Calculations on Co on Zn's site in MgZn3Se4 [P-43m] (an ordered alloy) with DD-RSH-CAM (remark: this method missed its lab check) yield a single stable charge state of the dopant of 0.00 e.
With DD-RSH-CAM, we obtain for interstitial palladium in cubic aluminium antimonide (remark: a lower state may be missing; a further charge may be stable; this method missed its lab check) a single stable charge state of the dopant of 0.00 e.